Crystal	System	Method	Remark	Shift of the top interface's electron barrier from the stoichiometric interface's [eV]
shorted metal-ferroelectric-metal structure of Pca2_1 Hf0.5Zr0.5O2(111) with Ru(0001) as top and bottom electrodes	6 cation planes thick, ordered alloy, hcp Ru strained to fit the film, abrupt single-domain model, polarization counted from cubic fluorite, with Mg in place of all the outermost cations and 1 O removed for each outermost cation at its top interface, polarized away from the top interface	r²SCAN+rVV10	not checked against measurements	1.05
Pca2_1 Hf0.5Zr0.5O2(111) ferroelectric capacitor with Rh(111) electrodes under short-circuit boundary conditions	6 cation planes thick, ordered alloy, fcc Rh strained to fit the film, abrupt single-domain model, polarization counted from cubic fluorite, with 1 O added for each outermost cation at its top interface, polarized toward the top interface	r²SCAN+rVV10	not checked against measurements	0.80
shorted metal-ferroelectric-metal structure of Pca2_1 HfO2(001) with W(110) as top and bottom electrodes	8 cation planes thick, bcc W strained to fit the film, abrupt single-domain model, polarization counted from cubic fluorite, with 1/2 O added and 1/2 H added for each outermost cation at its top interface, polarized toward the top interface	LDA on r²SCAN+rVV10 geometries	not checked against measurements	-0.23
shorted metal-ferroelectric-metal structure of Pca2_1 Hf0.5Zr0.5O2(001) with W(110) as top and bottom electrodes	8 cation planes thick, ordered alloy, bcc W strained to fit the film, abrupt single-domain model, polarization counted from cubic fluorite, with Zr in place of all the outermost cations at its top interface, polarized toward the top interface	RPBE on r²SCAN+rVV10 geometries	not checked against measurements	0.09
wurtzite-phase Al0.67Sc0.33N(0001) layer between two molybdenum (110) contacts held at the same potential	8 cation planes thick, ordered alloy with zigzag chains of the rarer cation, bcc Mo strained to fit the film, abrupt single-domain model, with Al in place of all the outermost cations at its top interface, polarized toward the top interface	LDA on r²SCAN+rVV10 geometries	not checked against measurements	-0.08